DFT results

crystal	space group	case	method	Seebeck coefficient at 300 K (doping 1e+18 per cm³) [μV/K]	Seebeck coefficient at 300 K (doping 1e+19 per cm³) [μV/K]	Seebeck coefficient at 300 K (doping 1e+20 per cm³) [μV/K]	Seebeck coefficient at 300 K (doping 1e+21 per cm³) [μV/K]
calcium metaniobate	C2/m, no. 12	conduction electrons	r2SCAN + SOC	-571	-374	-187	-64